DFT results

At the r2SCAN level, Au2GaPb2 (Cmc21) (-1.5% uniaxial strain along [100]) shows a mean atomic volume of 25.8 Å3/atom.
At the PET-OMat-S+D3(BJ) (machine-learned potential) level, Hf2SSe3 (P3m1) (-3% biaxial strain in the (0001) plane) shows a mean atomic volume of 22.5 Å3/atom.
At the MACE-MPA-0 (machine-learned potential) level, FeRhCu (P4/nmm, tetragonal) shows a mean atomic volume of 13.0 Å3/atom.
According to optPBE-vdW, In8NAs7 (R3, rhombohedral) has a mean atomic volume of 25.6 Å3/atom.